Computed values

PBEsol predicts that Ba3In2O6 (I4/mmm) (-0.8% biaxial strain in the (001) plane) has a median energy of the optical transitions of 7.263 eV, an energy relative to the unstrained cell of 1.597 meV/atom and a mean in-plane stress, positive in tension of -1.696 GPa.
r2SCAN+D3(BJ) gives rhombohedral bismuth telluride (R-3m) (uniaxial strain ε = +2.4% along [0001]) a mean electron mass of 0.13 m_e. Experimentally, unstrained Bi2Te3 (tetradymite, R-3m) has an electron mass of 0.58 m_e (density-of-states).